Calculated properties

Formula	Space group	Method	Cell volume per atom [Å^3/atom]
PbK2O2	No. 2	r²SCAN	22.5